Computed values

Crystal	Symmetry	Method	Result
CuScS2	P3m1	Boltzmann equation in r2SCAN	share of the lattice thermal conductivity that is tunnelling between modes in r2SCAN at 300 K 3.57 %; ratio of the best direction's lattice thermal conductivity to the worst's at 300 K by the Boltzmann equation in r2SCAN 1.34; lattice thermal conductivity in its worst direction at 300 K by the Boltzmann equation in r2SCAN 3.60 W/(m K); mean width of the phonons, as a share of their frequency, in r2SCAN at 300 K 3.3 %; mean lattice thermal conductivity at 300 K by the Boltzmann equation in r2SCAN 4.42 W/(m K)
Cu2ZnSiTeS3	Cm	Boltzmann equation in r2SCAN	share of the lattice thermal conductivity that is tunnelling between modes in r2SCAN at 300 K 1.70 %; ratio of the best direction's lattice thermal conductivity to the worst's at 300 K by the Boltzmann equation in r2SCAN 1.27; lattice thermal conductivity in its worst direction at 300 K by the Boltzmann equation in r2SCAN 5.11 W/(m K); mean width of the phonons, as a share of their frequency, in r2SCAN at 300 K 2.9 %; mean lattice thermal conductivity at 300 K by the Boltzmann equation in r2SCAN 5.65 W/(m K)
Bi2MgO6	P42/mnm	Boltzmann equation in r2SCAN	share of the lattice thermal conductivity that is tunnelling between modes in r2SCAN at 300 K 1.83 %; ratio of the best direction's lattice thermal conductivity to the worst's at 300 K by the Boltzmann equation in r2SCAN 1.04; lattice thermal conductivity in its worst direction at 300 K by the Boltzmann equation in r2SCAN 13.26 W/(m K); mean width of the phonons, as a share of their frequency, in r2SCAN at 300 K 1.2 %; mean lattice thermal conductivity at 300 K by the Boltzmann equation in r2SCAN 13.44 W/(m K)
BaSiN2	Cmce	Boltzmann equation in r2SCAN	share of the lattice thermal conductivity that is tunnelling between modes in r2SCAN at 300 K 2.99 %; ratio of the best direction's lattice thermal conductivity to the worst's at 300 K by the Boltzmann equation in r2SCAN 2.62; lattice thermal conductivity in its worst direction at 300 K by the Boltzmann equation in r2SCAN 3.86 W/(m K); mean width of the phonons, as a share of their frequency, in r2SCAN at 300 K 1.3 %; mean lattice thermal conductivity at 300 K by the Boltzmann equation in r2SCAN 7.71 W/(m K)
Cu2ZnSiTe2S2	C2	Boltzmann equation in r2SCAN	share of the lattice thermal conductivity that is tunnelling between modes in r2SCAN at 300 K 1.34 %; ratio of the best direction's lattice thermal conductivity to the worst's at 300 K by the Boltzmann equation in r2SCAN 1.06; lattice thermal conductivity in its worst direction at 300 K by the Boltzmann equation in r2SCAN 5.74 W/(m K); mean width of the phonons, as a share of their frequency, in r2SCAN at 300 K 2.4 %; mean lattice thermal conductivity at 300 K by the Boltzmann equation in r2SCAN 5.89 W/(m K)
Mn3Si2Se6	P-31c	Boltzmann equation in r2SCAN	share of the lattice thermal conductivity that is tunnelling between modes in r2SCAN at 300 K 15.95 %; mean width of the phonons, as a share of their frequency, in r2SCAN at 300 K 2.6 %
α-YbH2	-	Boltzmann equation in r2SCAN	share of the lattice thermal conductivity that is tunnelling between modes in r2SCAN at 300 K 1.14 %; ratio of the best direction's lattice thermal conductivity to the worst's at 300 K by the Boltzmann equation in r2SCAN 1.17; lattice thermal conductivity in its worst direction at 300 K by the Boltzmann equation in r2SCAN 8.87 W/(m K); mean width of the phonons, as a share of their frequency, in r2SCAN at 300 K 3.4 %; mean lattice thermal conductivity at 300 K by the Boltzmann equation in r2SCAN 9.54 W/(m K)
Zn2InGaO5	P63/mmc	Boltzmann equation in r2SCAN	share of the lattice thermal conductivity that is tunnelling between modes in r2SCAN at 300 K 1.15 %; ratio of the best direction's lattice thermal conductivity to the worst's at 300 K by the Boltzmann equation in r2SCAN 1.81; lattice thermal conductivity in its worst direction at 300 K by the Boltzmann equation in r2SCAN 15.14 W/(m K); mean width of the phonons, as a share of their frequency, in r2SCAN at 300 K 1.3 %; mean lattice thermal conductivity at 300 K by the Boltzmann equation in r2SCAN 23.28 W/(m K)